[DD-r²SCANH] rhombohedral CsNbI6 (R-3m): calculated smallest direct gap = 1.726 eV
[HSE06] hexagonal KGaSi (P63/mmc): calculated smallest direct gap = 1.042 eV
[r2SCAN] orthorhombic RuAl2 (Fddd), (001) biaxial strain, ε = -1% (remark: doubtful: the gap is so narrow that the bands may be crossed or inverted): calculated smallest direct gap = 1.347 eV
[HSE12] rhombohedral InGaS2 (R3m): calculated smallest direct gap = 2.319 eV
[r2SCAN] rhombohedral PbSnSSe (R-3m) (remark: doubtful: the gap is so narrow that the bands may be crossed or inverted): calculated smallest direct gap = 0.088 eV
[DD-RSH-CAM+SOC] zinc-blende cadmium telluride (F-43m), -0.8% uniaxial strain parallel to [110]: calculated smallest direct gap = 1.495 eV; vs lab value: unstrained CdTe (F-43m): band gap 1.56 eV (bulk)
[WC] monoclinic Cs2RbTlPd2S4 (Cm), [001], [010] shear strain component = +2.25%: calculated smallest direct gap = 1.254 eV
[DD-PBE0] orthorhombic Ga3AlPAs3 (Amm2), (001) biaxial strain, ε = +1.5%: calculated smallest direct gap = 1.269 eV
[evGW0@r²SCAN] SrAg2PbCl6 (R-3), at 3 GPa: calculated smallest direct gap = 5.523 eV
[HSE06] trigonal InGaAl4P6 (P3m1), (0001) in-plane biaxial strain of -3%, no out-of-plane cell relaxation: calculated smallest direct gap = 2.644 eV
[PBEsol] orthorhombic yttrium scandate (YScO3) (Imma), under 5 GPa pressure: calculated smallest direct gap = 3.676 eV
[PBEsol] monoclinic AgPbBr3 (Pm), (001) biaxial strain, ε = -1.2%: calculated smallest direct gap = 2.201 eV